First-principles data

VMo2CrN4 (space group P3m1), (11-20) surface, 5.5 Å film
functional: HSE
work function Φ: 4.13 eV

La2YSb2 (space group P4/mbm), (100) surface, 12.5 Å film
functional: HSE12+SOC
remark: doubtful: it includes the strain energy of another functional's geometry
surface energy per unit area: 1.25 J/m2

InCu2Pd8(100) surface (space group C2/m), 6.6-Å-thick slab
functional: r²SCAN
nearest-neighbor distance averaged over all atoms: 2.598 Å
film thickness measured between the outermost atomic centers: 5.484 Å
shortest interatomic distance: 2.513 Å

ZrTi3Te8, neutral Ti vacancy in a sheet, 36-atom cell, from the pure elements
functional: HSE
remark: doubtful: it includes the strain energy of another functional's geometry
energy of formation: 4.70 eV

CdSiPAs (space group Cc)
functional: HSE
calculated E_g: 1.86 eV

Nb2Mn3Ge (space group R-3m), neutral Ge vacancy, 24-atom cell, from the pure elements
functional: PET-OMat-S (machine-learned potential)
energy of formation: 3.51 eV

Ca3Au2Zn2Sb4 (space group P-3m1), neutral Sb-on-Zn antisite, 44-atom cell, from the pure elements
functional: r2SCAN+D3(BJ)
energy of formation: 1.64 eV

PtTaSSe3 (space group P3m1), neutral vacancy on the Se sublattice (VSe) (site 3 of 3), 24-atom supercell
functional: HSE06+D3(BJ)
electronic DOS in a window of about ±0.4 eV centered on the Fermi energy: 0.299 states/eV per atom

Ba2RuInO6 (space group Fm-3m), Cd substituting for In, 1 in 4
functional: r²SCAN
remark: not the ground state
a: 8.238 Å
doped-site bond distance d_avg, averaged over the 6 nearest neighbours: 2.219 Å
relative variation of the volume per atom: 0.810 %

MoW3S3Se5 (space group Pm), neutral S interstitial (S_{i}), 24-atom supercell
functional: rVV10
calculated largest energy gap near the Fermi level: 0.646 eV
calculated highest occupied to lowest unoccupied eigenvalue gap: 0.646 eV

Ta5NbN3 (space group R3), Ti substituting for Ta (site 3 of 3), 1 in 20
functional: GGA-PBEsol
electronic DOS in a window of about ±0.4 eV centered on the Fermi energy: 0.404 states/eV per atom

Zn2NiPt6 (space group Fmmm)
functional: PET-OMat-S (machine-learned potential)
lowest zone-centre optic mode frequency (negative when imaginary): 84.60 1/cm

CoBaO3(010) surface (space group Cmcm), 9.6-Å-thick slab
functional: r2SCAN+rVV10
surface energy per unit area: 0.83 J/m2

SrCaInN (space group Cmcm), (001) surface, 7.4 Å film
functional: HSE
calculated E_g: 0.00 eV

FeSi2 (space group P4/mmm)
functional: HSE
remark: doubtful: it includes the strain energy of another functional's geometry
formation energy from the elements: -0.03 eV atom⁻¹
lab value: formation enthalpy = -0.269 eV/atom (tetragonal)

CdPb2SeTe2(010) surface (space group Imm2), 12.4-Å-thick slab
functional: HISS+SOC
remark: doubtful: this k-mesh is coarse for a metal
electron affinity χ: 4.02 eV

Bi4SSe5 (space group Cm)
functional: rev-vdW-DF2
volume per atom: 28.5 Å3/atom

GeSb2Te4 (space group R3m), Fe substituting for Sb (site 2 of 2), 1 in 8
functional: r2SCAN+rVV10
remark: doubtful: the moment doesn't fit the electron count, so bands are partly filled on this k-mesh
net spin magnetic moment per cell: 3.899 μB
largest local spin magnetic moment μ_spin: 3.447 μB

MoTi3N2(100) surface (space group C2/m), 4.2-Å-thick slab
functional: GGA-PBEsol
work function Φ: 3.28 eV

PtZnSr3O6 (space group R-3c), Ga dopant on a Zn site (GaZn), 1-in-4 replacement
functional: r²SCAN
a: 9.606 Å
c: 11.26 Å
doped-site bond distance d_avg, averaged over the 6 nearest neighbours: 2.062 Å
relative variation of the volume per atom: 0.263 %

PdZrSi (space group P31m), Ga dopant on a Si site (GaSi) (next to 6 Pd and 3 Zr), 1-in-9 replacement
functional: r2SCAN+SOC
electronic DOS in a window of about ±0.4 eV centered on the Fermi energy: 0.464 states/eV per atom

InCoRhSc(110) surface (space group F-43m), 4.4-Å-thick slab
functional: HSE
calculated E_g: 0.00 eV

YCuAl2 (space group C2/m), neutral Al vacancy, 36-atom cell
functional: LDA
electronic DOS in a window of about ±0.4 eV centered on the Fermi energy: 0.553 states/eV per atom

Ti2Pd3 (space group Cmcm), (100) surface, 21.1 Å film
functional: HSE
work function Φ: 4.83 eV